Computed values

amorphous In-Ga-Zn oxide (In:Ga:Zn = 3:2:1), O atom (bonded to 2 In and 2 Zn at 1.98 to 2.15 Å), defect-free, quenched sample 5 by LAK on r²SCAN geometries (remark: such values missed their lab check; a learned potential made the glass) => C_Q(¹⁷O) -1.72 MHz
cubic boron nitride, beryllium at the boron position adjacent to carbon at the nitrogen position, most favourable atomic arrangement for each defect charge by r²SCAN (remark: the pair may not be bound; not checked against measurements) => defect relaxation volume in charge state -2 at E<sub>F</sub> = E<sub>VBM</sub> 5.5 Å³, charge-state -2 relaxation volume, Fermi level pinned to the conduction band edge 4.4 Å³, strain derivative of the defect formation energy, dE_f/dε, for biaxial tension in the (001) plane, q = -2, E<sub>F</sub> at the VBM -210 meV/%, rate of change of formation energy with axial tensile strain, stress applied along [110] only, charge -2, electron chemical potential at the valence band maximum -105 meV/%
wurtzite GaN with Ca on 16.7% of the cation sites and Si on 16.7% of the cation sites, (0001) film at 0% biaxial strain, one quasi-random Ga32Ca8Si8N48 cell, uniform polarization reversal through the layered hexagonal structure by r²SCAN (remark: the same calculation in r2SCAN+rVV10 missed its lab check; real films switch at far lower fields) => intrinsic switching field from the maximum slope of the energy path, forward 43.6 MV/cm, backward-switching intrinsic E<sub>c</sub>, from the steepest gradient of the energy–polarization path 48.2 MV/cm
thermal W ALD on W(110) with W((CH<sub>3</sub>)<sub>3</sub>CN)2(N(CH<sub>3</sub>)<sub>2</sub>)2 as the precursor and then SiH<sub>4</sub> as the co-reactant, doses: 10 Pa for 2 s then 100 Pa for 10 s, with 5 s purges by a mean-field microkinetic model on r²SCAN+rVV10//rev-vdW-DF2 (worse than guessing on published processes) (remark: this model missed its lab check; the model has no sink for the precursor's carbon, so any that stays limits growth; no growth of W, with solid SiC favoured; that may be false, as this functional puts deposition too far uphill) => net W GPC at 100 °C 0.00 atoms/nm², net W GPC at 200 °C 0.00 atoms/nm²
amorphous In-Ga-Zn-O (In:Ga:Zn = 4:1:1), O atom (bonded to 3 In at 2.04 to 2.13 Å), no defects, quench #7 by r²SCAN with semicore states (remark: such values missed their lab check; a learned potential made the glass) => C_Q(¹⁷O) 4.99 MHz
CH<sub>3</sub>CHCH<sub>3</sub>(ads) → CH<sub>3</sub>CCH<sub>3</sub>(ads) + H(ads) on tetragonal MoSi<sub>2</sub>(110) (Mo/Si termination) by rev-vdW-DF2 (remark: not checked against measurements) => surface reaction energy ΔE, each adsorbate in its own cell 0.06 eV
amorphous SiO<sub>2</sub> with a surface OH density of 4.1 nm⁻², reaction O-H* + O-InCl2* → (O)2InCl* + HCl (later ligand exchange; following O-H* + InCl3 → O-InCl2* + HCl; the grafted In is bonded to one O and one OH of the surface), in-plane supercell area of 1.45 nm² by HSE06-D3(BJ)//r²SCAN+rVV10 (remark: may be largely strain; one patch of a glass that a learned potential made) => calculated thin-slab band gap including surface states after the reaction and removal of any gaseous product 5.78 eV, E<sub>HOMO</sub> − E<sub>vac</sub> of the slab after the reaction step with any gaseous product removed -8.89 eV, E<sub>LUMO</sub> − E<sub>vac</sub> of the slab after reaction, with any gaseous byproduct removed -3.11 eV
elementary step BHOC(CH<sub>3</sub>)(CHC(CH<sub>3</sub>)(O))* → BOC(CH<sub>3</sub>)(CHC(CH<sub>3</sub>)(O))* + H* over the Ir(100) slab by r²SCAN+rVV10//rev-vdW-DF2 (remark: the same calculation in rev-vdW-DF2 missed its lab check; the saddle is mainly another motion than the bond's breaking) => E<sub>TS</sub> − E<sub>IS</sub>, with the adsorbed reactant as initial state 0.14 eV
Ir(CO)* → Ir* + CO* (IrSi(011), b < a < c, Si-terminated, precovered with 15.3 Si nm⁻²), in-plane cell area 1.57 nm² by optB88-vdW//rev-vdW-DF2 (remark: the same calculation in rev-vdW-DF2 missed its lab check on clean surfaces' barriers; the barrier may be far too high, as the path may not begin at the reactant's lowest pose; the surface itself rearranges; the layer is metastable; only an estimate, as no saddle converged) => ΔE<sub>TS</sub> relative to the clean surface (gas-phase reference for both) -2.06 eV
AlN(10-10) clean surface, reaction H2 → H* + H* (dissociative adsorption), A = 0.93 nm² per surface cell by ωB97M-V//r²SCAN+rVV10 (remark: not checked against measurements) => pre-reaction adsorption energy, negative when bound -0.27 eV, ΔE<sub>rxn</sub> from the separated reactants to the product -1.40 eV, reaction energy ΔE, separated reactants → product, at the most favorable site found -1.75 eV
otherwise hydrogen-terminated Si(111) surface, band of the rock of SiH3 bonded to Si (2 modes per cell) at the reacting site after the step Si2H6(g) → Si2H5* + H* (at two neighbouring top atoms (bare Si and bare Si)), in-plane cell area of 1.2 nm² by GGA-PBEsol (remark: not checked against measurements; the product may have lower forms) => infrared band strength per cell for out-of-plane polarisation 12 km/mol
the 180° domain wall on (010) in polar orthorhombic (Pca21) HfO2, with the tetragonal pattern kept and the polar layers in register, strained across the polar axis by 0% along a and +1.5% along b by HSE06 on r²SCAN+rVV10 geometries (remark: not checked against measurements) => calculated E<sub>gap</sub> (of a single domain, on the supercell's k-mesh) 6.09 eV, calculated E<sub>gap</sub> (with the walls, on the supercell's k-mesh) 5.96 eV, valence band edge relative to the single-domain value 0.16 eV, CBM relative to the single-domain CBM 0.02 eV